Simulation summary

hexagonal Al2C (P6_3/mmc) by mBEEF (remark: doubtful: it includes the strain energy of another functional's geometry) → energy of formation -0.15 eV per atom
Ga4AlInN4SbP (Cm) by r2SCAN → volume 15.2 Å³ per atom
trigonal Ba2CaSe3 (P-3m1) by r2SCAN0 → computed band gap 3.70 eV
tetragonal YAu2 (I4/mmm) by LDA → volume 19.6 Å³ per atom
tetragonal ordered InP0.25As0.5Sb0.25 (P-4m2) by r2SCAN → energy of formation -0.32 eV per atom
cubic Y3FeSb (Pm-3m) by HSEsol → volume 25.2 Å³ per atom
tetragonal RuRh3Pt4 (P4/mmm) by HSE06 → computed band gap 0.00 eV
dolomite-type SrMgC2O6, +2% biaxial strain in the (0001) plane by r2SCAN+D3(BJ) (remark: without LO-TO splitting) → top optical phonon 1444 cm⁻¹